{"formula": "wurtzite GaN", "sg": "P63mc", "case": "P on N's site next to interstitial Be, charge +2, Cs symmetry, local vibrational mode: the 4th highest of 6, in a phonon gap", "xc": "DFT-r2SCAN", "fraction of the mode's kinetic energy localized on the defect's Be atom": 0.45, "KE(N)/KE(mode) for N at 1.70 Å from defect Be (maximum over 3 such atoms)": 0.11, "squared amplitude of the normalized mass-weighted eigenvector on a P atom close to the defect": 0.09, "fraction of the mode's kinetic energy on an N atom 1.70 Å from the defect's Be (2nd largest fraction among 3 such atoms)": 0.07, "kinetic energy distribution (KED) fraction for one gallium atom 2.26 Å from the defect's beryllium": 0.07, "mode kinetic energy fraction on N at 1.70 Å from the defect Be atom (3rd highest value among 3 such neighbors)": 0.06}